DFT results

1. LaCuO2 (11-20) (R-3m) on zirconia (110) (P21/c), coincidence cell 2: r2SCAN+rVV10 interface separation energy 1.56 J/m^2, shortest nearest-neighbour distance across the interface 2.09 Å, interface dipole potential -1.01 eV